LiReO2F4 (No. 113), (001)-oriented surface / r²SCAN+rVV10 / ionization potential (IP): 9.44 eV
Tl2SiSe3 (No. 2), (010)-oriented surface / r²SCAN / ionization potential (IP): 5.02 eV
strontianite (strontium carbonate), (101)-oriented surface / r²SCAN+rVV10 / ionization potential (IP): 5.55 eV
Ca2Sn3O8 (C2/m), (100) surface / r²SCAN / ionization potential (IP): 4.43 eV
Ca2Ge3O8 (No. 12), (31-1)-oriented surface / r²SCAN / ionization potential (IP): 6.77 eV
disodium tellurite (No. 14), (100)-oriented surface / r²SCAN / ionization potential (IP): 4.96 eV
NaZn4As3 (R-3m), (10-14) surface / r²SCAN / ionization potential (IP): 4.05 eV
GaSiSe (R-3m), (0001) surface / r²SCAN+rVV10 / ionization potential (IP): 5.73 eV
GeSi2Se6 (No. 72), (110)-oriented surface / r²SCAN+rVV10 / ionization potential (IP): 5.95 eV
Zn3SeS2 (No. 156), (11-20)-oriented surface / r²SCAN+rVV10 / ionization potential (IP): 6.15 eV
InSnSe3 (P-31m), (0001) surface / r²SCAN+rVV10 / ionization potential (IP): 5.84 eV
InV3O9 (No. 15), (10-1)-oriented surface / r²SCAN / ionization potential (IP): 7.98 eV
PrAsO4 (I41/a), (001) surface / r²SCAN (remark: 4f levels left out) / ionization potential (IP): 7.29 eV
KCu7Ga8O16 (No. 12), (120)-oriented surface / r²SCAN / ionization potential (IP): 4.35 eV
LuTiO3Br (C2/m), (001) surface / r²SCAN / ionization potential (IP): 7.55 eV
InAlBi2 (No. 122), (110)-oriented surface / r²SCAN / ionization potential (IP): 4.39 eV
Sc3MoO6 (R-3), (21-31) surface / r²SCAN / ionization potential (IP): 3.68 eV
SrAl(HAsO4)(AsO4)·2H2O (No. 4), (10-2)-oriented surface / r²SCAN+rVV10 / ionization potential (IP): 7.14 eV
ZnInAsTe (R3m), (11-20) surface / r²SCAN+rVV10 / ionization potential (IP): 5.26 eV
M-yttrium niobate, (010)-oriented surface / r²SCAN / ionization potential (IP): 7.76 eV
Ag2MgSnS4 (No. 7), (010)-oriented surface / r²SCAN+rVV10 / ionization potential (IP): 5.94 eV
MgScAlO4 (No. 11), (001)-oriented surface / r²SCAN+rVV10 / ionization potential (IP): 6.97 eV
La2ZnO4 (No. 62), (210)-oriented surface / r²SCAN+rVV10 / ionization potential (IP): 5.01 eV
spinel MnRh2O4, (100)-oriented surface / r²SCAN+U / ionization potential (IP): 4.33 eV
Sr3In2P4 (Pnnm), (100) surface / r²SCAN / ionization potential (IP): 3.21 eV
SnGe3O8 (Immm), (001) surface / r²SCAN / ionization potential (IP): 7.70 eV
PbSnSe2 (No. 166), (10-17)-oriented surface / RPBE / ionization potential (IP): 4.35 eV
Ra2CuScO4 (P4/mmm), (110) surface / r²SCAN / ionization potential (IP): 4.39 eV
rhombohedral indium sesquioxide, (01-12)-oriented surface / r²SCAN+rVV10 / ionization potential (IP): 6.19 eV; vs expt.: In2O3 (Ia-3): ionisation energy 8.15 eV
CaFeO2 (P-421m), (101) surface / r²SCAN+U+rVV10 / ionization potential (IP): 4.77 eV
CaSi2O5 (P-1), (211) surface / r²SCAN / ionization potential (IP): 6.77 eV
Ba2Sc2O5 (No. 55), (010)-oriented surface / r²SCAN / ionization potential (IP): 4.58 eV